Compound & Space group & Case & Method & Remark & Isotropic ¹³⁹La hyperfine coupling a [MHz] & Axial ¹³⁹La hyperfine coupling b (A∥ = a + 2b) [MHz] \\
\hline
hexagonal La2O3 & P-3m1 & Bi on La's site, charge +1, spin 1/2, about C3v symmetry, nucleus: La with 7 O at 2.37 to 2.77 Å, 4.67 Å from the atom with the most spin, mean of 3 alike & r2SCAN on HSE06 geometries & this charge is never the stable one; the isotropic part lacks core polarization & 13.1 & 0.73 \\
alpha-Al2O3 & R-3c & La on Al's site next to La on Al's site, charge -1, spin 1/2, about C1 symmetry, nucleus: La with 10 O at 2.18 to 3.04 Å, part of the defect and with the most spin & DD-PBE0 on HSE06 geometries & hardly checked against measurements for such a metal; the orbital term is left out, and may be large; the isotropic part lacks core polarization & 112 & 8.07 \\
monoclinic HfO2 & P21/c & complex formed by a La dopant on a Hf site and a Zr dopant on a Hf site (LaHf–ZrHf), charge 0, spin 1/2, about C1 symmetry, nucleus: La with 7 O at 2.24 to 2.44 Å, part of the defect, 2.36 Å from the atom with the most spin & PBEsol on HSE06 geometries & the isotropic part lacks core polarization & 97.9 & 47.9 \\